Simulation summary

HSE06 hybrid DFT gives the (100) face of TiHfO₄ (I4̄m2, no. 119) (5.8 Å slab) a calculated smallest direct gap of 4.501 eV.